Calculated properties

compound; case; functional; remark; Si-H bond length in the transition state (breaking bond) [Å]; ν_imag of the transition state (magnitude, slab frozen) [1/cm]; Q_ads^TS (Bader, net) [e]; ΔZPE‡ (forward) [eV]
splitting of surface-bound SiH2Cl2 into surface-bound SiHCl2 and H on the Co/Si-terminated (100) face of CoSi already carrying 3.4 CO adsorbates per square nanometer; 1.17 nm² cell; rev-vdW-DF2; -; 2.69; 409; -0.34; -0.07
SiH3CH2CHCH2* → SiH2CH2CHCH2* + H* on Co/Si-terminated CoSi2(110); -; rev-vdW-DF2; "it probably has a faster way to split; the saddle is mainly another motion than the bond's breaking"; 1.52; 24; -0.16; -0.03